[DFT-HSE06] Sr2Ir, (110)-oriented slab, approx. thickness 8 Å, Co instead of the outermost Ir: average DOS within approximately ±0.2 eV of the Fermi level = 0.404 states/eV per atom, near-EF spin polarization = 8.92 %, largest atomic spin magnetic moment = 2.087 μ_B
[SOGGA] Ba3Sr2SnS6 (C2): cell volume per atom = 28.5 A^3/atom
[DFT-r2SCAN] ScAuIn5 (P4/mmm): cell length a = 4.724 angstrom, unit-cell parameter c = 7.347 angstrom
[rev-vdW-DF2] trigonal LaGeI (P-3m1, trigonal), neutral Ge(i), cell size N_atoms = 24: average DOS within approximately ±0.4 eV of the Fermi level = 0.297 states/eV per atom
[DFT-HSE06] orthorhombic LaYCo2 (Amm2, orthorhombic), neutral Co(Y), 28-site supercell, all Δμ = 0 relative to the elemental phases (remark: doubtful: it includes the strain energy of another functional's geometry): E_form = -6.44 eV
[DFT-HSE06] Y3AgIn3Ge2 (P31m), neutral In vacancy, 27-atom cell: average DOS within approximately ±0.4 eV of the Fermi level = 0.404 states/eV per atom
[DFT-PBEsol] TbPd2Ge2 (I4/mmm): net magnetization = 1.18 Bohr magnetons per atom
[DFT-r2SCAN] α′-Ag3In (Pm-3m, cubic), Cr(Ag), 1-in-24 replacement: near-EF spin polarization = 0.72 %, largest atomic spin magnetic moment = 4.075 μ_B
[PET-MAD-S 1.6 (machine-learned potential)] MgPd7Sb2As2 (C2/m), (100) surface, 8.1 Å film: surface formation energy = 0.94 J/m²
[DFT (LDA)] monoclinic Sn6TeS8 (Cm, monoclinic): average DOS within approximately ±0.4 eV of the Fermi level = 0.361 states/eV per atom
[PET-OMat-S (machine-learned potential)] Mn2FePt2Ni7 (Cmmm), neutral Ni vacancy (next to 2 Fe, 2 Mn and 8 Ni), 24-atom cell, from the pure elements: E_form = 1.84 eV
[mBEEF] In3B2PAs4 (Imm2), (100) surface, 5.7 Å film (remark: doubtful): E_vac − EF = 4.87 eV